r2SCAN run on F segregated at the Σ9 (221)[1-10] symmetric tilt grain boundary in fcc Ir, 1 solute atom per 0.89 nm² (remark: not checked against measurements) finished: free-surface segregation energy from a substitutional site in bulk Ir (negative if bound) (solute left where the cleavage finds it) = -3.73 eV